Computed values

Within r2SCAN+rVV10, F8 Sn2 U1 (space group C2/m, No. 12) is found to have an electron density of states mass of 13 m_e, an effective density of conduction states at 300 K of 1.2e+21 per cm³, a distance to the next conduction band of its spin of 0.10 eV, a distance to the conduction bottom of the other spin of 0.95 eV, a hole mass of 26 m_e and a hole density of states mass of 13 m_e.
C2H8AuBrN4S2 (space group C2/c) was studied in r2SCAN+rVV10, where its electron density of states mass equals 2.9 m_e, its effective density of conduction states at 300 K equals 1.3e+20 per cm³, its distance to the next conduction band equals 0.16 eV, its hole mass equals 0.82 m_e, its hole density of states mass equals 3.1 m_e and its effective density of valence states at 300 K equals 1.4e+20 per cm³.
Within r2SCAN meta-GGA, Na2CuZnF6 (space group P21/c) is found to have an electron density of states mass of 6.2 m_e, an effective density of conduction states at 300 K of 3.9e+20 per cm³, a distance to the next conduction band of its spin of 0.00 eV, a distance to the conduction bottom of the other spin of 2.55 eV, a hole mass of 3.7 m_e and a hole density of states mass of 2.7 m_e.
Within r2SCAN meta-GGA, BTO (BaTiO3) (space group C2/c, No. 15) is found to have an electron density of states mass of 16 m_e, an effective density of conduction states at 300 K of 1.6e+21 per cm³, a distance to the next conduction band of 0.00 eV, a hole mass of 2.3 m_e, a hole density of states mass of 3.2 m_e and an effective density of valence states at 300 K of 1.4e+20 per cm³.